DFT results

With DFT-PBEsol, we obtain for the point defect Na_In in rhombohedral zinc indium gallium oxide ZnInGaO4 [R3m, no. 160] (ordered model, neutral) a minimum principal value of the onsite force-constant tensor Φ_ii of the sodium atom of 3.0 eV/Å², an on-site IFC of Na (intermediate axis) of 7.4 eV/Å² and a largest eigenvalue of the on-site force-constant matrix of Na of 8.2 eV/Å².